Simulation summary

## Cu6MgS6 (R-3m)
r2SCAN results
mean net atomic charge of Cu from Bader analysis: 0.56 e
mean net atomic charge of Mg from Bader analysis: 1.71 e
mean net atomic charge of S from Bader analysis: -0.85 e

## RbNbBr6 (F-43m)
r2SCAN+rVV10 results
mean net atomic charge of Rb from Bader analysis: 0.87 e
mean net atomic charge of Nb from Bader analysis: 2.19 e
mean net atomic charge of Br from Bader analysis: -0.51 e

## potassium cerium mercury selenide K3Ce3HgSe8 (C2/m, #12)
r2SCAN+rVV10 results
mean net atomic charge of K from Bader analysis: 0.81 e
mean net atomic charge of Ce from Bader analysis: 1.86 e
mean net atomic charge of Hg from Bader analysis: 0.44 e
mean net atomic charge of Se from Bader analysis: -1.06 e

## Co-Pt-Cu compound Co3Pt12Cu (P4/mmm, #123)
r2SCAN results
mean net atomic charge of Co from Bader analysis: 0.79 e
mean net atomic charge of Pt from Bader analysis: -0.24 e
mean net atomic charge of Cu from Bader analysis: 0.49 e

## cesium copper scandium sulfide CsCuSc2S4 (Cmcm, #63)
r2SCAN results
mean net atomic charge of Cs from Bader analysis: 0.78 e
mean net atomic charge of Cu from Bader analysis: 0.48 e
mean net atomic charge of Sc from Bader analysis: 1.88 e
mean net atomic charge of S from Bader analysis: -1.25 e

## barium platinum gallium germanide BaPt2GaGe (P4/nmm, #129)
r2SCAN results
mean net atomic charge of Ba from Bader analysis: 1.31 e
mean net atomic charge of Pt from Bader analysis: -1.04 e
mean net atomic charge of Ga from Bader analysis: 0.48 e
mean net atomic charge of Ge from Bader analysis: 0.30 e

## Mn-Cu compound MnCu3 (P6_3/mmc, #194)
r2SCAN results
mean net atomic charge of Mn from Bader analysis: 0.71 e
mean net atomic charge of Cu from Bader analysis: -0.24 e

## gold (I4/mmm, #139)
r2SCAN results
mean net atomic charge of Au from Bader analysis: 0.00 e

## Hf-Nb-Fe compound Hf3NbFe4 (P4/mmm, #123)
r2SCAN results
mean net atomic charge of Hf from Bader analysis: 1.25 e
mean net atomic charge of Nb from Bader analysis: 0.78 e
mean net atomic charge of Fe from Bader analysis: -1.14 e

## Ba2Cu2In (C2/c)
r2SCAN results
mean net atomic charge of Ba from Bader analysis: 1.08 e
mean net atomic charge of Cu from Bader analysis: -0.68 e
mean net atomic charge of In from Bader analysis: -0.81 e

## Sc2Cu2Ga (Immm)
r2SCAN results
mean net atomic charge of Sc from Bader analysis: 1.50 e
mean net atomic charge of Cu from Bader analysis: -1.08 e
mean net atomic charge of Ga from Bader analysis: -0.84 e

## Li2CrO4 (R-3)
r2SCAN results
mean net atomic charge of Li from Bader analysis: 0.91 e
mean net atomic charge of Cr from Bader analysis: 2.22 e
mean net atomic charge of O from Bader analysis: -1.01 e

## Sc-Ir-Pd compound Sc5Ir4Pd (P4/mmm, #123)
r2SCAN results
mean net atomic charge of Sc from Bader analysis: 1.62 e
mean net atomic charge of Ir from Bader analysis: -1.70 e
mean net atomic charge of Pd from Bader analysis: -1.34 e

## ZrPd5Sn (P4/mmm)
r2SCAN results
mean net atomic charge of Zr from Bader analysis: 1.83 e
mean net atomic charge of Pd from Bader analysis: -0.50 e
mean net atomic charge of Sn from Bader analysis: 0.67 e

## Ag2Nb3TeSe6 (Amm2)
r2SCAN results
mean net atomic charge of Ag from Bader analysis: 0.31 e
mean net atomic charge of Nb from Bader analysis: 1.40 e
mean net atomic charge of Te from Bader analysis: 0.02 e
mean net atomic charge of Se from Bader analysis: -0.81 e

## La-Ir-Ag compound La4IrAg3 (P4/mmm, #123)
r2SCAN results
mean net atomic charge of La from Bader analysis: 1.34 e
mean net atomic charge of Ir from Bader analysis: -1.75 e
mean net atomic charge of Ag from Bader analysis: -1.20 e

## potassium magnesium sulfide K2Mg2S3 (C2/c, #15)
r2SCAN+rVV10 results
mean net atomic charge of K from Bader analysis: 0.80 e
mean net atomic charge of Mg from Bader analysis: 1.66 e
mean net atomic charge of S from Bader analysis: -1.65 e

## C11H15N3O3 (P2_1, #4)
r2SCAN+rVV10 results
mean net atomic charge of C from Bader analysis: 0.33 e
mean net atomic charge of H from Bader analysis: 0.07 e
mean net atomic charge of O from Bader analysis: -0.77 e
mean net atomic charge of N from Bader analysis: -0.76 e

## Sr2BN2F (Pnma)
r2SCAN results
mean net atomic charge of Sr from Bader analysis: 1.60 e
mean net atomic charge of B from Bader analysis: 2.07 e
mean net atomic charge of N from Bader analysis: -2.20 e
mean net atomic charge of F from Bader analysis: -0.87 e

## KGd(CO3)2 (C2/c, #15)
r2SCAN results
mean net atomic charge of K from Bader analysis: 0.89 e
mean net atomic charge of Gd from Bader analysis: 2.29 e
mean net atomic charge of C from Bader analysis: 2.37 e
mean net atomic charge of O from Bader analysis: -1.32 e

## Cr2(NH3)6(NH2)3I3 (P63/mmc)
r2SCAN+rVV10 results
mean net atomic charge of Cr from Bader analysis: 1.73 e
mean net atomic charge of N from Bader analysis: -1.22 e
mean net atomic charge of H from Bader analysis: 0.41 e
mean net atomic charge of I from Bader analysis: -0.72 e

## Rb2ZnSi2O6 (C2221)
r2SCAN results
mean net atomic charge of Rb from Bader analysis: 0.87 e
mean net atomic charge of Zn from Bader analysis: 1.34 e
mean net atomic charge of Si from Bader analysis: 3.31 e
mean net atomic charge of O from Bader analysis: -1.62 e

## Pd-Pt-In compound Pd4Pt2In (C2/m, #12)
r2SCAN results
mean net atomic charge of Pd from Bader analysis: -0.11 e
mean net atomic charge of Pt from Bader analysis: -0.24 e
mean net atomic charge of In from Bader analysis: 0.92 e

## strontium scandium arsenide Sr3ScAs3 (Pnma, #62)
r2SCAN+rVV10 results
mean net atomic charge of Sr from Bader analysis: 1.41 e
mean net atomic charge of Sc from Bader analysis: 1.59 e
mean net atomic charge of As from Bader analysis: -1.95 e